Computed values

ordered PdTeSe0.5S0.5(100) (P2_1), 18.3 Å film
functional: BEEF-vdW
remark: doubtful: it includes the strain energy of another functional's geometry
γ_surf: 0.28 J/m²

Mn5 Te6 (R-3)
functional: DFT-HSE06
remark: doubtful: it relaxed to a cell whose proportions differ from the given one's by over 8%
magnetic moment per atom: 2.09 μB/atom